Calculated properties

Si(CH₂Cl)(CH₃)₂-OSiH₃ cluster (model of a silylated oxide or low-k film) undergoing Si-O bond scission by water in aqueous solution, associative pathway in pure water, 3 extra explicit H2O by ωB97M-V/SMD//B3LYP-D4 (remark: this method missed its lab check) => Gibbs energy barrier at 25 °C (largest rise from the reactants or any minimum reached first) 134.1 kJ/mol, log10 of the Eyring rate per bond in s⁻¹ (25 °C, in pure water) -10.7
aqueous oxidation of the Ge-Si bond of Ge(OH)2-Si on an edge of a ten-atom cage cut from silicon and capped with H, as on a (100) face, with Si elsewhere (a cluster model of SiGe) by peracetic acid, with 3 extra water molecules treated explicitly, 1 mol L⁻¹ etchant, oxidation via a multistep mechanism by r2SCAN-D4/SMD//B3LYP-D4 (remark: this method missed its lab check; the change with temperature is unreliable; ωB97M-V's barriers for Ge and SiGe are far above those from measured etch rates) => log10 of the Eyring rate per bond in s⁻¹ (80 °C, 1 mol/L of etchant) -1.5
non-crystalline In–Ga–Zn oxide with [In]:[Ga]:[Zn] = 5:1:3, O atom (of a hydroxyl; neighbours In at 2.21 Å (which has 6 O), In at 2.24 Å (5 O), In at 2.37 Å (6 O); H at 0.992 Å; 0.99 Å from the defect) at interstitial H (charge +1; as a hydroxyl; nearest metals Ga at 2.5 Å, In at 2.6 Å, In at 2.6 Å, In at 2.9 Å and In at 3.1 Å) by LAK ΔSCF on r2SCAN geometries (remark: a learned potential made the glass; without the cell's charged background, about 0.2 eV higher per unit of positive charge) => core-level O 1s binding-energy shift (relative to its element's mean in the defect-free film) 1.55 eV
Mg3CdTe4 in P-43m, Ti on Mg's site, an ordered alloy by hybrid DFT (HSE06) (remark: spin-orbit coupling matters here, and is left out; less sure for a partly filled d or f shell; a charge may not be stable; the host's gap may be too narrow; this method missed its lab check) => transition level above valence band (+2/+1) 0.12 eV, transition level below conduction band (+2/+1) 2.63 eV
the aqueous oxidation of the Si-Ge bond of SiH2(GeH3)-GeH3 (a cluster model of SiGe) by H2O2, 4 further explicit waters, etchant at 1 mol/L, one-step oxidation by ωB97M-V/C-PCM//B3LYP-D4 (remark: this method missed its lab check) => Gibbs energy of the reactant complex relative to the separated reactants (25 °C) 38.3 kJ/mol, Gibbs energy of the transition state relative to the separated reactants (Si-O forms, Ge-O forms, Si-Ge breaks, O-O breaks and 4 H transfers, 25 °C) 141.8 kJ/mol, Gibbs energy of the product complex relative to the separated reactants (25 °C) -388.6 kJ/mol
hexagonal tungsten carbide in P-6m2, Ga_W, chemical potentials bounded by the elemental phases or spontaneous vacancy formation, competing compounds not considered by PBEsol on r2SCAN geometries (remark: not checked against measurements) => solution energy (W-rich, Ga from bulk Ga) 4.79 eV, solution energy (C-rich, Ga from bulk Ga) 4.29 eV
outward N diffusion at stepped Ru(10-15), 10 N* per cell, areal density 9.9 nm⁻², weakest-binding N emerging from its minimum-energy site ≤ 2.15 Å deep to its minimum-energy surface site, other N* staying adsorbed by r2SCAN+rVV10 + harmonic transition-state theory on rescaled rev-vdW-DF2 geometries and vibrations (remark: not checked against measurements; rough, as the saddle is mainly a motion of other atoms; the saddle leads to a state with another adatom moved) => log10 of the rate constant in s⁻¹ (200 °C) -3.7, log10 of the rate constant in s⁻¹ (300 °C) -0.7, log10 of the rate constant in s⁻¹ (400 °C) 1.3
alpha-quartz silica in P3₂21, Hg_Si, charge -1, spin 1/2, about C2 symmetry, nucleus: Hg with 4 O at 1.98 to 2.20 Å, part of the defect and with the most spin by r2SCAN on HSE06 geometries => net spin on the atom (in its Voronoi cell) 0.225 electrons